First-principles data

With optB88-vdW//rev-vdW-DF2, we obtain for the surface reaction CH$_2$CH(ads) + O(ads) → CH$_2$C(ads) + OH(ads) on Rh(100) (remark: the same calculation in rev-vdW-DF2 missed its lab check) an activation energy E$_a$ (reference: reactants adsorbed separately) of 0.93 eV. With LAK on r2SCAN geometries, we obtain for an O atom (bonded to 3 Ga and 1 Zn at 1.87 to 2.17 Å) in amorphous oxide with a metal composition of In:Ga:Zn = 1:4:1 (undefected host, quenched structure no. 7) (remark: such values missed their lab check; a learned potential made the glass) a ¹⁷O quadrupolar coupling constant C_Q of -2.96 MHz. Calculations on one V atom on free-standing monolayer 1H-MoSe2 with one Mo vacancy (where it lands, in a periodic sheet of 80 atoms) with HSE06+rVV10 on r2SCAN+rVV10 geometries yield an ε$_{HOMO}$ relative to E$_{vac}$ on the atom's side of -5.32 eV and a lowest unoccupied level relative to vacuum on the atom side of -4.54 eV. Calculations on the vacancy-Zr pair (V$_{O}$–Zr$_{Hf}$) in ferroelectric orthorhombic hafnium oxide (charge -1, spin 1/2, on the O site with 4 Hf at a mean 2.18 Å, about C1 symmetry, nucleus: O with 2 Hf at 2.01 to 2.08 Å and 1 Zr at 2.21 Å, 2.21 Å from the atom with the most spin) with DD-PBE0 on HSE06 geometries (remark: the electron may be partly the host's own) yield an isotropic ¹⁷O HFCC of -8.42 MHz, an axial component of the ¹⁷O hyperfine tensor, (A∥ − A$_{iso}$)/2 of -3.86 MHz, a ¹⁷O quadrupolar coupling constant C$_Q$ of 1.85 MHz and a ∫(ρ↑ − ρ↓) dV over the atom's Voronoi cell of 0.053 electrons. With r2SCAN+rVV10 on rescaled rev-vdW-DF2 geometries, we obtain for subsurface interstitial O under the Al/Ru-terminated RuAl(110) surface (the most weakly bound atom of an adsorbed layer of 5.3 O atoms/nm² (4 per cell), with the others left on the surface, most stable site 2.15 to 4.3 Å deep) (remark: the same calculation in rev-vdW-DF2 missed its lab check on pure metals; the slab may have a lower magnetic state) an E − E(O on surface) of 2.33 eV. Calculations on an ordered monolayer of the alkyne C8H6 (R-C≡CH → RCC* + ½ H2, R = phenyl) on bare (110) surface of NiAl (4.33 molecules/nm², 2 per cell) with optB88-vdW on rev-vdW-DF2 geometries (remark: not checked against measurements) yield a monolayer formation energy per molecule from the uncoated substrate and the vapor (negative values favorable) of -1.48 eV. With DFT-r2SCAN, we obtain for an O atom (bonded to 2 Ga and 1 Zn; 3.37 Å from the defect) at interstitial H (charge -1; as a hydroxyl; nearest metals Ga at 2.3 Å, Zn at 2.5 Å, Zn at 2.8 Å, Ga at 2.9 Å and In at 2.9 Å) in amorphous oxide with a metal composition of In:Ga:Zn = 2:3:1 (remark: not checked against measurements; a learned potential made the glass; it may ionize in a larger cell; metals trap two of the electrons, and in HSE06 such forms are almost never as stable as charge +1; without the cell's charged background, about 0.2 eV higher per unit of positive charge; with the core hole its sign may differ) an initial-state chemical shift of the O 1s binding energy from its mean in the defect-free film of -0.29 eV and an O 1s binding energy shift without final-state effects, relative to the same atom in the absence of the defect of -0.01 eV. With HSE06 ΔSCF on r2SCAN+rVV10 geometries, we obtain for an N atom (bonded to 2 H and N, and to Zn of the surface; donating an H bond to O; one of 2 alike) of intact adsorbed N2H4 on hydroxyl-terminated wurtzite ZnO(0001) with bridging OH at a surface density of 5.6 nm⁻² (adsorption density 0.92 nm⁻²) (remark: the slab has an unscreened polarization field; the slab's own field lowers the top's lines by roughly 0.2 eV against the substrate's; a bond of the surface opens) a N 1s binding energy (referenced to the vacuum level of the adsorbate-free surface, calibrated to one measured line) of 404.27 eV. With G0W0@ωB97X-D3(BJ)//ωB97X-D3(BJ), we obtain for gaseous GeF2(NH2) (name: amidodifluorogermanium) (remark: not checked against measurements) an E$_B$ of occupied level 13 (numbered from the HOMO, degenerate levels grouped) of 27.7 eV, an E$_B$ of occupied level 14 (numbered from the HOMO, degenerate levels grouped) of 35.9 eV and an E$_B$ of occupied level 15 (numbered from the HOMO, degenerate levels grouped) of 36.4 eV. Calculations on an O atom (bonded to 4 Ga; 3.43 Å from the defect) at interstitial H (charge +1; as a hydroxyl; nearest metals Ga at 2.3 Å, Ga at 2.8 Å, Ga at 2.9 Å, Zn at 2.9 Å and Ga at 3.1 Å) in amorphous gallium zinc oxide with an atomic Ga:Zn ratio of 5:1 with DFT-r2SCAN (remark: such values missed their lab check; a learned potential made the glass) yield a ¹⁷O quadrupolar coupling constant C_Q of 3.74 MHz and a quadrupolar asymmetry of 0.74. Calculations on carbon interstitial close to the amorphous Al$_2$O$_3$/amorphous InGaZn$_4$O$_7$ interface (defect bonded to 1 Al and 2 O at q = +2 and to 2 Al and 1 O at q = 0, located in amorphous Al$_2$O$_3$ 2.0 Å from interface 2) with HISS (remark: one site in one model; includes a wider rearrangement of the stack; not converged with the cell's size; the same calculation in HSE06 missed its lab check) yield an effective U for charge state +1 of -1.63 eV. With rev-vdW-DF2, we obtain for the P_Se defect in freestanding single-layer 2H-WSe$_2$ at −2% biaxial strain (remark: depends on the cell's size; a carrier spreads over the cell; a lower bound, as the guest's own compounds aren't counted; not checked against measurements) a zero-charge formation energy under tungsten-rich conditions, with phosphorus from black phosphorus of 0.58 eV and a zero-charge formation energy under selenium-rich conditions, with phosphorus from black phosphorus of 1.30 eV. With r2SCAN with HSE06 band edges, we obtain for an In dopant on a Zn site in cubic MgZn$_3$Se$_4$ (P-43m) (ordered alloy, at the chemical-potential limit that minimizes the defect formation energy, μ_In = -0.48 eV and μ_Zn = -0.82 eV referenced to the elements) (remark: not checked against measurements) a formation energy in the +1 charge state with the Fermi level at the valence band maximum of -1.37 eV, a formation energy in the -1 charge state with the Fermi level at the valence band maximum of 4.03 eV and a midgap formation energy of -0.05 eV. With DFT-r2SCAN, we obtain for Ti on Ga's site in luzonite Ga3AlAs4 (P-43m) (an ordered alloy) (remark: the spin is unsure) an unpaired-spin count for q = +1 of 0.0, an unpaired-spin count for q = 0 of 1, an unpaired-spin count for q = -1 of 2, a local magnetic moment on the Ti atom in charge state 0, within its PAW sphere of 0.87 Bohr magnetons and a local magnetic moment on the Ti atom in charge state -1, within its PAW sphere of 1.46 Bohr magnetons. With HSE06 on r2SCAN+rVV10 geometries, we obtain for a coherent, periodic (111) multilayer of perovskite-phase BaTiO$_3$ and BaZrO$_3$ (3/1 cation-layer stacking, stress-free) (remark: not checked against measurements) an energy of formation from the perovskites, 0.75 BaTiO$_3$ + 0.25 BaZrO$_3$ of 24.1 meV per formula unit. With r2SCAN ΔSCF on r2SCAN+rVV10 geometries, we obtain for an N atom (in C4H12NSi; bonded to 2 C and Si) of the adsorbed product of the step N-H* + SiH2(NEt2)2 → N-SiH2(NEt2)* + HNEt2 on (111) surface of TiN with a full NH overlayer where the next nitrogen layer would lie (adsorption density 1.08 nm⁻²) (remark: not checked against measurements; an idealized termination; the product may have lower forms; the hole is probably overscreened in this small cell) a core-level N 1s binding-energy shift (relative to N bonded to 2 C and Si in gaseous SiH2(NEt2)2, after adding the adsorbate-free surface's work function) of -1.71 eV and a final-state (screening) part of the N 1s shift (relative to N bonded to 2 C and Si in gaseous SiH2(NEt2)2, after adding the adsorbate-free surface's work function) of -1.27 eV. Calculations on the Hf-F pair (Hf$_{Si}$–F$_{O}$) in α-quartz silica (net magnetization 0 μB (q = +1), 1 μB (q = 0), metastable geometry for q = 0) with HISS + one-dimensional multiphonon theory with HSE06 coupling (remark: it has rearranged away from the named sites; one charge is never the lowest (negative U); one vibration describes it poorly; from an extrapolated curve; near or past the s-wave limit, so it only shows fast capture; such values missed their lab check badly, and real capture can be far faster) yield a σ$_n$ (direct multiphonon, 300 K, q = +1) of 1.8e-12 cm². With TASK, we obtain for a regular Si-Si bond site with fluorine added near the interface between SiO$_2$ and a (001)-oriented Si substrate (model 2) (1.9 Å deep in Si, measured from interface 1) (remark: one site in one model; a metastable level in HSE06; the passivant doesn't stay bonded at the defect; the defect moves or rebonds away from this site; its rebonding leaves an atom further out short of a bond; the same calculation in HSE06 missed its lab check) a 0/-1 trap level above the silicon valence band edge of 0.60 eV. Calculations on the aqueous oxidation of the Ge-Ge bond of GeH3-GeH3 (a cluster model of germanium) by H2SO5 (one-step oxidation mechanism, with 3 additional explicit waters, etchant as a preformed complex at 1 M) with LC-ωPBE-D3(BJ)/SMD//B3LYP-D4 (remark: this method missed its lab check; the change with temperature is unreliable; B3LYP-D4 and ωB97M-V disagree, so the saddle may be misplaced; ωB97M-V's barriers for Ge and SiGe are far above those from measured etch rates) yield a log10 of the Eyring rate constant per bond (s⁻¹) at 80 °C and 1 M preassociated etchant of -14.2 and a log10 of the Eyring rate constant per bond (s⁻¹) at 130 °C and 1 M preassociated etchant of -11.8. With DFT-r2SCAN, we obtain for a Zn atom (bonded to 4 O; 3.09 Å from the defect) at an O vacancy holding one H (charge +1; as H on metal; the missing O was bonded to 1 In and 2 Zn; nearest metals Zn at 1.9 Å, Zn at 2.0 Å, In at 2.3 Å, Zn at 2.8 Å and Zn at 3.1 Å) in amorphous oxide with a metal composition of In:Ga:Zn = 5:1:6 (remark: not checked against measurements; a learned potential made the glass; includes a lasting rearrangement of the glass; without the cell's charged background, about 0.2 eV higher per unit of positive charge; with the core hole its sign may differ) an initial-state chemical shift of the Zn 1s binding energy from its mean in the defect-free film of 0.20 eV and a Zn 1s binding energy shift without final-state effects, relative to the same atom in the absence of the defect of -0.07 eV. With rev-vdW-DF2, we obtain for an ordered monolayer of the carboxylic acid C7HF5O2 (R-COOH → RCOO* + H*, R = pentafluorophenyl, H* on a surface anion) on bare (101) surface of anatase TiO$_2$ (2.07 molecules/nm², 2 per cell) (remark: not checked against measurements) a monolayer formation energy per molecule from the uncoated substrate and the vapor (negative values favorable) of -1.63 eV and a ΔE$_{rxn}$ per unit area (vs uncoated surface + gas, negative if exothermic) of -3.4 eV/nm². Calculations on RP-phase Ca$_5$Sn$_4$O$_{13}$ (stress-free, space group Cmc2_1, ideal Ruddlesden-Popper cell axes a ≤ b, single domain at 0 K and fixed strain) with DFT (LDA) (remark: not checked against measurements) yield a c-axis relative permittivity between −1 and +1 MV/cm of 17.5, an induced dipole moment per unit volume along c in a 1 MV/cm field of 1.46 μC/cm2 and a c-axis energy storage density (ESD) at 1 MV/cm of 0.73 J/cm³. Calculations on the reaction GaEt3 → GaEt2* + Et* (dissociative adsorption) on bare p(2×2)-reconstructed Si(100) with tilted dimers (A$_{cell}$ = 1.18 nm²) with RPBE//r2SCAN+rVV10 (remark: not checked against measurements) yield an adsorption energy E$_{ads}$ of the reactant (negative = exothermic) of 0.04 eV, an energy of reaction from isolated reactants to product of -1.76 eV and a reaction energy referenced to the separated reactants, for the most favorable site found of -1.71 eV. Calculations on gaseous C2H5I (name: iodoethane) with G0W0@ωB97X-D3(BJ)//ωB97X-D3(BJ) (remark: not checked against measurements) yield an E$_B$ of occupied level 8 (numbered from the HOMO, degenerate levels grouped) of 21.9 eV and an E$_B$ of occupied level 9 (numbered from the HOMO, degenerate levels grouped) of 25.2 eV. With RPBE//rev-vdW-DF2, we obtain for the surface reaction CCCC(CF)O* → CCCC(C)O* + F* over η2-CuAl(001) (Al/Cu termination, b < c < a setting) (remark: not checked against measurements; the surface itself rearranges) a surface reaction energy ΔE, each adsorbate in its own cell of -2.06 eV. Calculations on a Br atom (bonded to 3 Co of the surface; one of 3 alike) of reacted SiBr4 (split into BrSi (on Co) and 3 × Br (on Co)) on bare Co(0001) (coverage 1.19 per nm²) with RPBE ΔSCF on r2SCAN+rVV10 geometries (remark: not checked against measurements; other products may be lower) yield a ΔBE(Br 3d5/2) vs. Br bonded to Si in SiBr$_4$(g) (adsorbate-free surface work function Φ added) of -2.65 eV. Calculations on an AbC AcB-stacked antiparallel heterobilayer of MgCl$_2$ on HfS$_2$ (stacking sequence read from the bottom up, capital letters denote anions, lattice-matched by strain) with DFT (LDA) (remark: not checked against measurements) yield a vacuum-aligned VBM (upper-side vacuum) of -6.287 eV and a vacuum-aligned CBM (top-side vacuum reference) of -5.329 eV. Calculations on the reaction Al(iPr-amd)Cl* → AlCl* + iPr-amd* on Al-terminated Ni2Al3(10-11) (iPr-amd: N,N'-diisopropylacetamidinate) with r2SCAN+rVV10//rev-vdW-DF2 (remark: this method puts whole depositions too far uphill) yield a surface reaction energy ΔE, each adsorbate in its own cell of -0.04 eV. Calculations on interstitial C at the MoSi$_2$(110)/TaN(0001) coincidence interface (tetragonal MoSi$_2$, N-terminated WC-type TaN) (area per solute 0.71 nm², supercell with 4:9 surface cells, rotation angle 0.1°, in-plane strains in TaN of 2.8% and 2.5%) with DFT-r2SCAN (remark: this method missed its lab check; an idealized interface, with no sites tried inside the TaN; the fracture surfaces are metastable; the host has moments that may be an artifact) yield a Rice-Wang ΔW$_{sep}$ per solute, solute retained on the cleaved TaN surface (< 0 embrittling) of 0.73 eV and an areal change in work of separation caused by the solute (negative if embrittling), solute on the TaN fracture surface of 0.17 J m⁻². With rev-vdW-DF2, we obtain for an adsorbed B atom on the W(110) surface (B at 1.8 at./nm², strongest binding site) a maximum relaxation distance of any host atom of 0.12 angstrom and an energy penalty for host lattice deformation of 0.24 eV. Calculations on an O atom (bonded to 3 Ga; 3.67 Å from the defect) at interstitial H (charge +1; as a hydroxyl; nearest metals Ga at 2.4 Å, In at 2.6 Å, Ga at 2.7 Å, Ga at 2.9 Å and Ga at 3.0 Å) in amorphous indium gallium oxide with an atomic In:Ga ratio of 1:5 with DFT-r2SCAN (remark: not checked against measurements; a learned potential made the glass; without the cell's charged background, about 0.2 eV higher per unit of positive charge; with the core hole its sign may differ) yield an initial-state chemical shift of the O 1s binding energy from its mean in the defect-free film of 0.27 eV and an O 1s binding energy shift without final-state effects, relative to the same atom in the absence of the defect of -0.07 eV. With DFT-r2SCAN, we obtain for Ir on Zr's site in monoclinic ZrO2 (P21/c) (net spin 1 μB at charge -4 and 0 μB at charge -5) (remark: it has rearranged away from the named sites; one charge is never the lowest (negative U)) a configuration-coordinate difference ΔQ between the q = -4 and q = -5 equilibrium geometries of 3.44 amu^½ Å and a ΔR$_{max}$ between charge states -4 and -5 of 0.17 angstrom.